Calculated properties

* Ni4Ir (Immm, #71): SevenNet-l3i5 (machine-learned potential) heat of formation 0.0 eV/atom
* Pb2SrBaS4 (P2/m, #10): r²SCAN arithmetic mean of the Voigt and Reuss shear moduli 29.18 GPa, polycrystalline Young's modulus (Hill) 73.93 GPa, νH 0.267, polycrystalline longitudinal sound velocity 4.057 km s⁻¹, polycrystalline transverse sound velocity 2.288 km s⁻¹